Simulation summary

lone Rh adatom on an Ag-doped Rh(111) surface (1/4 of top-layer sites substituted) by transition-state theory on r2SCAN+rVV10 with PBEsol's prefactor (remark: not checked against measurements; functionals disagree on its spin; the slab's magnetism may be an artefact; the added element's arrangement is assumed; the prefactor is assumed, and may be tenfold off) -> k_ex per path, adatom ↔ surface atom (T = 25 °C) 5.8e-11 s⁻¹, k_ex per path, adatom ↔ surface atom (T = 100 °C) 2e-06 s⁻¹, k_ex per path, adatom ↔ surface atom (T = 250 °C) 0.30 s⁻¹, k_ex per path, adatom ↔ surface atom (T = 400 °C) 220 s⁻¹
a single Au adatom on Al(111) by transition-state theory on RPBE with r2SCAN+rVV10's prefactor (remark: the same calculation in r2SCAN+rVV10 missed its lab check on barriers; the prefactor is assumed, and may be tenfold off) -> k_ex per path, adatom ↔ surface atom (T = 25 °C) 660 s⁻¹, k_ex per path, adatom ↔ surface atom (T = 100 °C) 49000 s⁻¹, k_ex per path, adatom ↔ surface atom (T = 250 °C) 6.8e+06 s⁻¹, k_ex per path, adatom ↔ surface atom (T = 400 °C) 1e+08 s⁻¹
lone Ru adatom on an Pb-doped Ru(0001) surface (1/4 of top-layer sites substituted) by transition-state theory on r2SCAN+rVV10 with PBEsol's prefactor (remark: not checked against measurements; the adatom is metastable, as it's lower once it enters or rearranges the surface; the program warned about an electronic state; the slab's magnetism may be an artefact; the added element's arrangement is assumed; the prefactor is assumed, and may be tenfold off) -> k_ex per path, adatom ↔ surface atom (T = 25 °C) 2.8e-09 s⁻¹, k_ex per path, adatom ↔ surface atom (T = 100 °C) 5e-05 s⁻¹, k_ex per path, adatom ↔ surface atom (T = 250 °C) 3.6 s⁻¹, k_ex per path, adatom ↔ surface atom (T = 400 °C) 1700 s⁻¹
a single Rh adatom on Cu(100) by transition-state theory on r2SCAN+rVV10 (remark: this method missed its lab check on barriers; the prefactor is assumed, and may be tenfold off) -> k_ex per path, adatom ↔ surface atom (T = 25 °C) 0.11 s⁻¹, k_ex per path, adatom ↔ surface atom (T = 100 °C) 58 s⁻¹, k_ex per path, adatom ↔ surface atom (T = 250 °C) 75000 s⁻¹, k_ex per path, adatom ↔ surface atom (T = 400 °C) 4e+06 s⁻¹
single Mo adatom on the Ta(110) surface alloy with 25 at.% Si in the outermost layer by transition-state theory on r2SCAN+rVV10 (remark: not checked against measurements; a lower route may have been missed; the added element's arrangement is assumed; the prefactor is assumed, and may be tenfold off) -> k_ex per path, adatom ↔ surface atom (T = 25 °C) 1.5e-05 s⁻¹, k_ex per path, adatom ↔ surface atom (T = 100 °C) 0.052 s⁻¹, k_ex per path, adatom ↔ surface atom (T = 250 °C) 560 s⁻¹, k_ex per path, adatom ↔ surface atom (T = 400 °C) 97000 s⁻¹
Mo adatom on Au(111) by transition-state theory on RPBE with r2SCAN+rVV10's prefactor (remark: the same calculation in r2SCAN+rVV10 missed its lab check on barriers; the prefactor is assumed, and may be tenfold off) -> k_ex per path, adatom ↔ surface atom (T = 25 °C) 6.9e+06 s⁻¹, k_ex per path, adatom ↔ surface atom (T = 100 °C) 8.4e+07 s⁻¹, k_ex per path, adatom ↔ surface atom (T = 250 °C) 1.5e+09 s⁻¹, k_ex per path, adatom ↔ surface atom (T = 400 °C) 7.1e+09 s⁻¹
a single Co adatom on Mo(110) with Ni in a quarter of its top layer by transition-state theory on r2SCAN+rVV10 (remark: not checked against measurements; the added element's arrangement is assumed; the prefactor is assumed, and may be tenfold off) -> k_ex per path, adatom ↔ surface atom (T = 25 °C) 3e-05 s⁻¹, k_ex per path, adatom ↔ surface atom (T = 100 °C) 0.087 s⁻¹, k_ex per path, adatom ↔ surface atom (T = 250 °C) 770 s⁻¹, k_ex per path, adatom ↔ surface atom (T = 400 °C) 120000 s⁻¹
single Ru adatom on the Co(0001) surface alloy with 25 at.% Pd in the outermost layer by transition-state theory on RPBE (remark: not checked against measurements; the added element's arrangement is assumed; the prefactor is assumed, and may be tenfold off) -> k_ex per path, adatom ↔ surface atom (T = 25 °C) 5.4e-12 s⁻¹, k_ex per path, adatom ↔ surface atom (T = 100 °C) 3.6e-07 s⁻¹, k_ex per path, adatom ↔ surface atom (T = 250 °C) 0.12 s⁻¹, k_ex per path, adatom ↔ surface atom (T = 400 °C) 130 s⁻¹
lone W adatom on an In-doped W(110) surface (1/4 of top-layer sites substituted) by transition-state theory on r2SCAN+rVV10 (remark: not checked against measurements; the adatom is metastable, as it's lower once it enters or rearranges the surface; the added element's arrangement is assumed; the prefactor is assumed, and may be tenfold off) -> k_ex per path, adatom ↔ surface atom (T = 25 °C) 9.6e-32 s⁻¹, k_ex per path, adatom ↔ surface atom (T = 100 °C) 6.1e-23 s⁻¹, k_ex per path, adatom ↔ surface atom (T = 250 °C) 6.6e-13 s⁻¹, k_ex per path, adatom ↔ surface atom (T = 400 °C) 2.4e-07 s⁻¹
lone Ir adatom on an Zn-doped Ir(111) surface (1/4 of top-layer sites substituted) by transition-state theory on RPBE with r2SCAN+rVV10's prefactor (remark: not checked against measurements; the added element's arrangement is assumed; the prefactor is assumed, and may be tenfold off) -> k_ex per path, adatom ↔ surface atom (T = 25 °C) 9.2e-08 s⁻¹, k_ex per path, adatom ↔ surface atom (T = 100 °C) 0.00072 s⁻¹, k_ex per path, adatom ↔ surface atom (T = 250 °C) 20 s⁻¹, k_ex per path, adatom ↔ surface atom (T = 400 °C) 5800 s⁻¹
Ru adatom on Mg(0001) by transition-state theory on PBEsol with r2SCAN+rVV10's prefactor (remark: the same calculation in r2SCAN+rVV10 missed its lab check on barriers; the adatom is metastable, as it's lower once it enters or rearranges the surface; functionals disagree on its spin; the prefactor is assumed, and may be tenfold off; only a scale, as the barrier is under 3 kT) -> k_ex per path, adatom ↔ surface atom (T = 25 °C) 4.3e+11 s⁻¹, k_ex per path, adatom ↔ surface atom (T = 100 °C) 6.2e+11 s⁻¹, k_ex per path, adatom ↔ surface atom (T = 250 °C) 9.2e+11 s⁻¹, k_ex per path, adatom ↔ surface atom (T = 400 °C) 1.1e+12 s⁻¹
Si adatom on Ag(111) by transition-state theory on PBEsol with r2SCAN+rVV10's prefactor (remark: the same calculation in r2SCAN+rVV10 missed its lab check on barriers; the prefactor is assumed, and may be tenfold off) -> k_ex per path, adatom ↔ surface atom (T = 25 °C) 17 s⁻¹, k_ex per path, adatom ↔ surface atom (T = 100 °C) 3200 s⁻¹, k_ex per path, adatom ↔ surface atom (T = 250 °C) 1.2e+06 s⁻¹, k_ex per path, adatom ↔ surface atom (T = 400 °C) 3.4e+07 s⁻¹